DFT results

[r2SCAN] Au8GeS6 (No. 33): magnetic moment = 0.00 μB per atom
[optB86b-vdW] BaOsSi (No. 129): magnetic moment = 0.00 μB per atom
[r2SCAN+rVV10] Zr3SnO8 (No. 42): magnetic moment = 0.00 μB per atom
[r2SCAN+rVV10] PbSnSe2 (R-3m): magnetic moment = 0.00 μB per atom
[r2SCAN] CdAlSbS (No. 160): magnetic moment = 0.00 μB per atom
[HSE06] ZrNiSn half-Heusler: magnetic moment = 0.00 μB per atom
[r2SCAN+rVV10] Ag2GaBO4 (I-4): magnetic moment = 0.00 μB per atom
[r2SCAN] Mn12Ge5 (I4/m): magnetic moment = 0.87 μB per atom
[r2SCAN] G-phase Ta6Fe16Si7 (Fm-3m): magnetic moment = 0.00 μB per atom
[r2SCAN+rVV10] LuWN2 (No. 2): magnetic moment = 0.00 μB per atom
[r2SCAN] CuMg2AlS4 (No. 121): magnetic moment = 0.00 μB per atom
[r2SCAN] La3SbN2 (No. 59): magnetic moment = 0.00 μB per atom